Simulation summary

When AsSb3P2 (Cm) is calculated with r2SCAN+D3(BJ), the D_calc is 5.209 g cm⁻³, the average nearest-neighbor distance is 2.584 Å, the lattice parameter a is 11.55 Å, the unit cell dimension b is 3.825 Å, the length of lattice vector c is 8.399 Å and the conventional unit cell angle β is 120.4 °.
When CaPt2AlSi (P4/nmm) is calculated with GGA-PBEsol, the E_form is -1.02 eV atom⁻¹.
We ran BEEF-vdW on the (110) surface of Au3Sn2Bi2 (C2/m) (8.1 Å film) (remark: doubtful) and found that its density of electronic states g(E) within roughly 0.2 eV on either side of the Fermi level is 0.426 states/eV per atom.
When substitutional niobium (Nb_Fe) in hcp elemental iron (P63/mmc) (1 in every 36 substituted) is calculated with r2SCAN meta-GGA (remark: doubtful: the cells may be in different spin or electronic states, so their differences needn't come from the stated change), the substitution energy is -16.56 eV.
We ran HSE06 hybrid DFT on a film with its surfaces parallel to the (10-10) planes of Li3YAs2 (thickness ≈ 11 Å, indices referred to the ordered cell, Ag substituted for the outermost Li) and found that its VBM depth below vacuum is 5.06 eV.
When LaFe (R-3m) is calculated with r2SCAN meta-GGA (remark: doubtful: it relaxed to a cell whose proportions differ from the given one's by over 8%), the net magnetization is 0.93 μB per atom.
We ran MACE-MPA-0 (machine-learned potential) on the (010) surface plane of CaBiO2Cl (P21/m) (film thickness 10.2 Å) and found that its surface energy per unit area is 0.54 J/m2.
When the (11-20) surface of Na2CdSTe (P3m1) (11.4 Å film) is calculated with DFT-LDA, the electron affinity χ is 3.40 eV.
When a neutral Sr vacancy in SrHfP2 (R3m) (28-atom cell) is calculated with r2SCAN meta-GGA, the average outward movement of the atoms coordinating the defect site is 0.018 Å and the max. displacement of host atoms is 0.103 Å.
When the (11-20) surface plane of Ce2In (P63/mmc) (film thickness 5.4 Å) is calculated with GGA-PBEsol, the surface energy per unit area is 0.76 J/m2.
We ran r2SCAN meta-GGA on a neutral platinum vacancy (V_Pt) (site 1 of 4) in WMn2Pt9 (P4/mmm) (24-atom cell, μi = μi(pure element)) and found that its E_form is 1.58 eV.
We ran r2SCAN meta-GGA on a neutral indium vacancy (V_In) in InAl4N5 (Imm2) (50-atom cell, μi = μi(pure element)) and found that its E_form is 5.67 eV.